GeI2 (P63mc): calculated and measured properties

### Lattice constant c
| source | value | notes |
|---|---|---|
| r2SCAN+rVV10 | 13.82 Å | calculated |
| measured | 13.33 Å | Cd(OH)Cl type (C27) |